AM05 run on NbMoCN (space group P3m1, no. 156), -2.4% biaxial strain in the (0001) plane finished: cell volume per atom = 10.1 Å³ per atom
revTPSS run on zinc-blende SiC, at 12 GPa finished: ΔH with respect to P63mc (form 1) = 1.20 meV atom⁻¹
PBE run on Ba2BiTaO6 (space group P4/mmm, no. 123) finished: cell volume per atom = 16.3 Å³ per atom
r²SCAN run on NbMoN2 (space group P-3m1), -4.5% uniaxial strain along [0001] finished: a-axis length = 2.928 angstrom, c-axis length = 5.494 angstrom, crystallographic density Dx = 8.828 g/cm³, average nearest-neighbor distance ⟨dNN⟩ = 2.172 angstrom, minimum distance from Nb to its nearest neighbors = 2.190 angstrom, maximum first-shell Nb–neighbour separation r_max = 2.190 angstrom
HSE06@PBE run on PbO, atomically thin sheet, -2% biaxial strain in its plane finished: theoretical band gap Eg = 3.70 eV
r²SCAN run on GeSi5 (space group Pmma), -2.4% uniaxial strain along [010], other dimensions held (remark: doubtful) finished: electron band mass = 0.28 m₀
TPSS run on CoAgAl2 (space group P4/mmm, no. 123), at 6 GPa finished: theoretical band gap Eg = 0.00 eV
PBEsol run on 2H-CuScO2 (space group P63/mmc) finished: static dielectric constant κ = 13.5
GFN1-xTB (tight binding) run on ordered Si0.5Ge0.5 (space group R3m, no. 160), +2.4% biaxial strain in the (0001) plane, other dimensions held finished: energy difference ΔE with respect to the unstrained lattice = 13.97 meV atom⁻¹, mean in-plane stress (negative in compression) = 3.751 GPa
LDA run on S (space group P3_121, no. 152) finished: structural energy difference relative to the P3221 form = -0.01 meV atom⁻¹
PBE run on Zr6AlSiC4 (space group P-6m2, no. 187) finished: crystallographic density Dx = 5.761 g/cm³, average nearest-neighbor distance ⟨dNN⟩ = 2.404 angstrom, a-axis length = 3.341 angstrom, c-axis length = 19.40 angstrom, average distance from the Zr site to the atoms in its nearest-neighbour shell = 2.329 angstrom
r²SCAN run on CoCu (space group R-3m) finished: net magnetic moment μ = 0.88 μ_B/atom
PBEsol run on MoAl5 (space group P6_322, no. 182), -2% uniaxial strain along [0001] finished: density of states within about 0.4 eV of the Fermi energy = 0.201 states/eV per atom, energy difference ΔE with respect to the unstrained lattice = 5.050 meV atom⁻¹, uniaxial tensile stress (negative in compression) = -5.427 GPa
PBE run on HfNbGe4 (space group F222, no. 22), -1.5% biaxial strain in the (001) plane finished: maximum first-shell Ge–neighbour separation r_max = 3.408 angstrom, strain along the (001) plane normal = 0.817 %
rev-vdW-DF2 run on ordered Sn0.75Ge0.25O (space group Cm, no. 8) finished: a-axis length = 5.024 angstrom, lattice parameter b = 4.623 angstrom, c-axis length = 11.84 angstrom, crystallographic density Dx = 5.956 g/cm³, average nearest-neighbor distance ⟨dNN⟩ = 2.081 angstrom, lattice parameter β (conventional cell) = 91.32 °
PBE run on HgZn2Sn (space group F-43m, no. 216), at 4 GPa finished: theoretical band gap Eg = 0.00 eV